First-principles data

## Ag3TiF7 [R3m], -2% uniaxial strain along [11-20]
r2SCAN results
calculated minimum vertical band gap: 2.024 eV